DFT-LDA gives a sheet of Sn2CuO3 (P4/nmm) (2 monolayers) a work function φ of 4.34 eV.

GGA-PBEsol gives the (100) surface of TiWO5 (Pmn21) (9.4 Å film) an ionisation energy of 6.52 eV.